First-principles data

PBEsol+DMFT run on Ti2WMn3 (P4/mmm), neutral W-on-Mn antisite (8-fold site), 24-atom cell finished: largest lasting magnetic moment of any d shell in the paramagnetic regime = 0.685 Bohr magnetons, instantaneous d-shell moment (maximum over sites) = 2.080 Bohr magnetons
r2SCAN+SOC run on W2MoPd (P4/nmm, no. 129) (remark: doubtful: the average over energy may be far from the value at the Fermi level itself, and can even change the other way) finished: DOS within ~0.4 eV of EF = 0.690 states/eV per atom
r2SCAN run on Nb5Te4 (I4/m, no. 87), La-for-Nb substitution (12-fold site), 1 in 15 finished: substitution energy = 1.6 eV
r2SCAN run on CaCo2SiP (I4mm, no. 107), (100) surface plane, 7.6 Å film finished: calculated bandgap energy = 0.0 eV
LDA run on Ca2HgI4 (R-3m, no. 166), 2D sheet, 1 layer finished: calculated bandgap energy = 3.2 eV
HSE06 run on TiPtSi2 (Pmn21), (010) surface, 11.1 Å film finished: DOS within ~0.2 eV of EF = 0.516 states/eV per atom
PBEsol+DMFT run on MnPt4Pd3 (C2/m, no. 12) finished: largest lasting magnetic moment of any d shell in the paramagnetic regime = 3.959 Bohr magnetons, instantaneous d-shell moment (maximum over sites) = 4.067 Bohr magnetons
N12 run on Rh2Ga2Ge (P-3m1, no. 164), (10-10) surface plane, 14.3 Å film finished: DOS within ~0.2 eV of EF = 0.547 states/eV per atom
PBEsol+DMFT run on Mn2Au3Al (P4mm), (110) surface, 7.1 Å film finished: calculated bandgap energy = 0.0 eV
HSE06 run on MgZn5Se4Te2 (P31m, no. 157), As-for-Se substitution (site 1 of 2), 1 in 12 (remark: doubtful: it includes the strain energy of another functional's geometry) finished: substitution energy = 2.7 eV
r2SCAN-L run on Ta2Mo (P4/nmm, no. 129) finished: DOS within ~0.2 eV of EF = 0.908 states/eV per atom
OFR2 run on LiRuO2 (Pnnm, no. 58) finished: DOS within ~0.4 eV of EF = 0.468 states/eV per atom
HSE06 run on Cd2In2O5 (R3m, no. 160), (11-20) surface plane, 3.5 Å film finished: electron affinity χ = 4.3 eV
r2SCANh run on Mg2SiO4 (Cmc21, no. 36) finished: calculated width of the largest electronic gap close to EF = 6.719 eV, calculated energy gap between occupied and unoccupied states = 6.719 eV [experiment: Mg2SiO4 (forsterite, Pnma): band gap = 7.8 eV]
PBEsol run on Ti3Mo2Cu (P4/mmm, no. 123), neutral Ti vacancy (next to 8 Mo and 6 Ti), 24-atom cell finished: DOS within ~0.4 eV of EF = 1.154 states/eV per atom
r2SCAN run on Nb2RhS6, 2D sheet finished: work function = 6.1 eV